Ti2Nb3VN6 [Cm, monoclinic] | WC (remark: doubtful: it includes the strain energy of another functional's geometry) | enthalpy of formation -1.64 eV atom⁻¹